First-principles data

Task: estimate the MS1 result for CuPtF6 (space group No. 148).
Answer: magnetic moment 0.12 μB per atom

Task: estimate the PET-MAD-S 1.6 (machine-learned potential) result for InNbF6 (space group Fm-3m).
Answer: formation energy from the elements -3.00 eV/atom

Q: What does vdW-DF-cx give for NbRuCu (space group No. 194) (on the lattice of NbRuIr)?
A: The DOS within ~0.2 eV of EF is 0.885 states/eV per atom.

Q: What does DFT-r2SCAN give for Al5N2P3 (space group Imm2) (on the lattice of Al5N2As3)?
A: The computed energy gap is 0.41 eV.

Q: What does HSE06+D3(BJ) give for V4SeS7 (space group No. 160)?
A: The highest spin magnetic moment among all atomic sites is 1.176 μ_B.

Q: What does rev-vdW-DF2 give for O1-nickel dioxide (space group No. 164) (+1.5% uniaxial strain along [1-100]) (remark: without LO-TO splitting)?
A: The highest optical phonon frequency at Γ is 628 1/cm.

Task: estimate the DFT-PBEsol result for BaMgPtGe2 (space group No. 119).
Answer: C33 108.6 GPa, C44 50.09 GPa, direction-averaged ωp 4.038 eV, basal-plane Drude plasma energy ħω_p 4.124 eV, Drude plasma energy ħω_p along the c axis 3.861 eV and orientationally averaged ρλ figure of merit 18.98 10⁻¹⁶ Ω m²

Task: estimate the DFT-r2SCAN result for In7PAs4Sb2 (space group No. 160) (remark: doubtful).
Answer: c-axis lattice thermal conductivity at 300 K 9.476 W/m-K

Task: estimate the DD-RSH-CAM result for rock-salt magnesium sulphide (space group No. 225).
Answer: computed energy gap 4.19 eV

Q: What does MACE-MPA-0 (machine-learned potential) give for ScNbSn (space group P4/nmm) (remark: doubtful: the cell is unstable against strain in DFT)?
A: The C11 is 113.0 GPa, the C12 is 117.0 GPa, the C13 is 38.75 GPa, the C33 is 126.3 GPa and the C44 is 34.77 GPa.

Q: What does PET-OMat-S (machine-learned potential) give for CsAsN2 (space group No. 227)?
A: The shear modulus (VRH average) is 58.78 GPa, the Young's modulus E in the Hill approximation is 144.0 GPa, the C11 is 131.8 GPa, the C12 is 65.10 GPa, the C44 is 85.92 GPa and the Poisson's ratio (Voigt–Reuss–Hill average) is 0.225.

Task: estimate the DFT-PBEsol result for AuAlS2 (space group No. 13).
Answer: transverse sound velocity vt of the polycrystalline aggregate 2.367 km s⁻¹ and θD from elastic constants 298.6 K

Q: What does BEEF-vdW give for Ge3Si6C (space group No. 8) (+3% uniaxial strain along [001])?
A: The volume is 19.7 A^3/atom.

Task: estimate the HSEsol result for NbTi2AlB (space group No. 123) (on the lattice of HfTi2AlB).
Answer: computed energy gap 0.00 eV

Q: What does MS-B86bl give for W2Ni6Mg3Zn (space group No. 107)?
A: The volume is 13.1 A^3/atom.

Task: estimate the DFT-r2SCAN result for Hf3S4Se2 (space group No. 8) (remark: doubtful).
Answer: CBM effective mass 0.58 mₑ